Compound & System & Method & Remark & Result \\
\hline
a free-standing (112) film of 8 cation layers cut from tetragonal (P42/nmc) ZrO2 & indexed on a 3.6 × 3.6 × 5.2 Å cell, in-plane lattice relaxed, with areas as cut, bare & LDA on r2SCAN+rVV10 geometries & not checked against measurements & energy of the parent bulk crystal relative to the bulk monoclinic (P21/c) phase 54.7 meV per cation \\
gas-phase reaction Si(CH3)3(OCH3) + cyclo[NHSiH2NHSiH2] → Si(CH3)3(cyclo[NSiH2NHSiH2]) + CH3OH & second reactant: a molecular model of a silazane ring of two Si; surface modeled: silicon nitride & CCSD(T)//ωB97X-D3(BJ) & not checked against measurements; a structure keeps a stray imaginary mode & enthalpy change of the reaction at 298 K 21.1 kJ/mol \\